Computed values

ordered In₀.₇₅Ga₀.₂₅P (Amm2), substitutional arsenic on the phosphorus site (next to 2 Ga and 2 In), +2.25% (001) epitaxial strain, dopant fraction 1/16 by PET-OMat-S (machine-learned potential) => substitution energy 0.0 eV
NbW2MoSe8 (Pmm2), Cl substituting for Se (site 1 of 4), 1 in 16 by MACE-MPA-0 (machine-learned potential) (remark: doubtful: it includes the strain energy of another functional's geometry) => substitution energy 0.6 eV
SiGe5N8 (Pm), S substituting for N (site 1 of 8), 1 in 16 by r2SCAN (remark: doubtful) => substitution energy 3.8 eV
La₃Al₁₁ (C2/m), substitutional germanium on the aluminum site (12-fold site), 1 out of 22 by LDA (remark: doubtful: it includes the strain energy of another functional's geometry) => substitution energy 0.2 eV
marcasite FeS2 (Pnnm), Sb substituting for S, 1 in 16 by PBE => substitution energy 1.7 eV
Ga₄Al₂N₅P (P3m1), substitutional zinc on the aluminum site (next to 4 N), 1 out of 8 by PET-MAD-S 1.6 (machine-learned potential) => substitution energy 2.9 eV
beta-Si₃N₄, substitutional sulfur on the nitrogen site (site 2 of 2), 1 out of 24 by SevenNet-0 (machine-learned potential) => substitution energy 3.3 eV
K₃Au₃Sb₂ (R3̄m), substitutional selenium on the antimony site, 1 out of 8 by PBE (remark: doubtful) => substitution energy 0.0 eV
zinc-blende InP (F-43m), Hg substituting for In, 1 in 16 by PBE (remark: doubtful) => substitution energy 1.4 eV
ordered In₀.₄Al₀.₆As (Cm), substitutional selenium on the arsenic site (site 2 of 3), 1 out of 15 by PBEsol (remark: doubtful) => substitution energy 0.3 eV
wurtzite SiC, substitutional gallium on the silicon site, -0.75% (0001) epitaxial strain, dopant fraction 1/18 by SevenNet-l3i5 (machine-learned potential) => substitution energy 1.7 eV
TiN, substitutional carbon on the nitrogen site, 1 out of 16 by LDA (remark: doubtful: it includes the strain energy of another functional's geometry) => substitution energy 2.4 eV